First-principles data

crystal & symmetry & case & functional & remark & result & experiment \\
\hline
Co2FeAl & Fm-3m & - & vdW-DF-cx & doubtful & density of states within about 0.2 eV of the Fermi level 0.277 states/eV per atom; spin polarisation near the Fermi level 60.44 % & - \\
trigonal Ag$_{2}$CuBr$_{3}$ & P$\bar{3}$m1, No. 164 & - & r2SCAN+D3(BJ) & doubtful: it includes the strain energy of another functional's geometry & formation energy -0.47 eV/atom & - \\
hematite (iron sesquioxide) & - & - & PBE & doubtful: the gap is so narrow that the bands may be inverted & mean electron effective mass 2.74 m_e & - \\
Hf2CN & R-3m & - & PBEsol & - & density of states within about 0.2 eV of the Fermi level 0.221 states/eV per atom; mean Fermi velocity 9.106 10⁵ m/s & - \\
GeSb$_{2}$SeTe$_{3}$ & - & sheet & HSE06@PBE & doubtful & electron affinity 4.22 eV & - \\
cubic strontium titanium oxide & Pm$\bar{3}$m, No. 221 & - & GW (G0W0 from LDA) & - & calculated band gap 3.38 eV & band gap = 3.2 eV (bulk) \\
orthorhombic ordered In$_{0.5}$Ga$_{0.5}$As$_{0.5}$P$_{0.5}$ & Pmn2$_{1}$, No. 31 & - & HSE06@PBE & - & calculated band gap 1.25 eV & - \\
monoclinic Pt$_{3}$Al$_{4}$ & C2/m, No. 12 & - & r²SCAN & - & density of states within about 0.2 eV of the Fermi level 0.346 states/eV per atom & - \\
tetragonal ordered W$_{0.5}$Mo$_{0.5}$Si$_{2}$ & I4$_{1}$/amd, No. 141 & - & MACE-MPA-0 (machine-learned potential) & - & bulk modulus 277 GPa & - \\
tetragonal ordered In$_{0.5}$Sc$_{0.5}$N & P$\bar{4}$m2, No. 115 & in the InGaN$_{2}$ lattice & PBEsol & - & calculated band gap 1.48 eV & - \\
monoclinic CdCrMnO$_{4}$ & C2/c, No. 15 & - & PBEsol & - & mean electron effective mass 1.65 m_e & - \\
cubic La$_{2}$CoTiO$_{6}$ & Fm$\bar{3}$m, No. 225 & - & HSE06 & not the ground state & calculated band gap 0.00 eV & - \\